DFT results

## Zn2SSe in P3m1, (11-20) surface, 7.9 Å film
HSE06+D3(BJ)-ATM results
electron affinity: 3.33 eV

## SnPtSe₄ in No. 11, freestanding sheet, 2-layer slab
rev-vdW-DF2 results
electron affinity: 4.93 eV

## (110)-oriented Cd₂ZnTe₃ surface in No. 36, 4.4 Å thick
RPBE results
electron affinity: 2.70 eV

## (100)-oriented Cd₂ZnS₂Se surface in No. 119, 6.1 Å thick
DFT (PBEsol) results
electron affinity: 4.08 eV

## CaTe, (110) slab, ~9 Å thick, outermost Ca replaced by Mg
DFT (PBE) results
electron affinity: 4.15 eV

## (110)-oriented rock-salt LiCl surface, 9.0 Å thick
PBE+D3(BJ) results
electron affinity: 1.63 eV

## SnBiSbTe4 in C2/m, sheet, 2 layers
r2SCAN+rVV10 results
electron affinity: 4.29 eV

## (112̄0)-oriented BeMgO₂ surface in No. 156, 9.1 Å thick
DFT (PBEsol) results
electron affinity: 1.92 eV

## (100)-oriented YSc₂InN₄ surface in No. 119, 11.6 Å thick
RPBE results
electron affinity: 2.22 eV

## (112̄0)-oriented ScInAl₂N₄ surface in No. 156, 8.3 Å thick
DFT (PBEsol) results
electron affinity: 3.39 eV

## (112̄0)-oriented ferroelectric LiNbO₃ surface in No. 161, 10.3 Å thick
HSE06@PBE results
electron affinity: 3.05 eV
experiment: LiNbO3 (R3c): electron affinity = 1.5 eV

## (112̄0)-oriented Ga₂AlSb₃ surface in No. 156, 8.8 Å thick
HSE06@PBE results
electron affinity: 3.70 eV

## beta-GaS, freestanding sheet, 2-layer slab
DFT-LDA results
electron affinity: 4.22 eV

## InGaSeTe in No. 160, freestanding sheet, 4-layer slab
HSE06@PBE results
remark: doubtful
electron affinity: 4.98 eV

## (010)-oriented ZnCd₂Hg₃S₃Te₃ surface in No. 8, 6.5 Å thick
r2SCAN+rVV10 results
electron affinity: 4.33 eV

## diamond cubic Si in Fd-3m, (001) surface, 12.3 Å film, hydrogen-capped
HSE06 hybrid DFT results
electron affinity: 3.61 eV